## TaW (Cmmm, orthorhombic), uniaxially strained by +1.5% along [100]
DFT-PBEsol results
volume per atom: 16.6 A^3/atom

## TiTa2NbN4 (P2/m, monoclinic)
r²SCAN+rVV10 results
volume per atom: 10.4 A^3/atom